Within HSE, neutral Va_O in Ag2MgGeO4 (space group Pc) (μ_O at the O-rich limit) is found to have an energy of formation of 3.13 eV.

Pd5TlSi (space group P4/mmm) was studied in r²SCAN, where its net magnetization equals 0.00 Bohr magnetons per atom.